InGaZnO4 in a low-density amorphous state at 4.75 g/cm³, In atom (neighbours O at 1.98, 2.03, 2.09 and 2.21 Å; nearest metal Zn at 2.91 Å; 2.33 Å from the defect) at an O vacancy (charge +1; the missing O was bonded to 2 In and 1 Ga; nearest metals Ga at 1.7 Å, In at 2.0 Å, In at 2.3 Å, Ga at 3.3 Å and Zn at 3.8 Å) | r2SCAN (remark: a learned potential made the glass; this form is never the stable one in HSE06) | local s spin magnetization inside the PAW sphere: 0.002 electrons | on-site p spin magnetisation within the PAW radius: 0.000 electrons | d-orbital spin population in the atom's PAW sphere: 0.003 electrons